HfTeS(0001) surface (P3m1) by r²SCAN+rVV10 → surface energy per unit area 0.2 J/m²
Ti4VSi3 (I4/mcm), (211) surface by r²SCAN → surface energy per unit area 2.3 J/m²
NiNb4Si(100) surface (P4/mcc), spin-restricted by r²SCAN → surface energy per unit area 2.7 J/m²
V3CAs(130) surface (Cmcm) by PBEsol → surface energy per unit area 1.6 J/m²
SiAsS (Pnna), (001) surface by r²SCAN+rVV10 → surface energy per unit area 0.1 J/m²
CuAg2SbS4(213) surface (I-42m) by r²SCAN+rVV10 → surface energy per unit area 0.5 J/m²
Al3Hf5N(10-10) surface (P63/mcm) by r²SCAN → surface energy per unit area 1.9 J/m²
FeMn3(101) surface (P1) by r²SCAN → surface energy per unit area 1.9 J/m²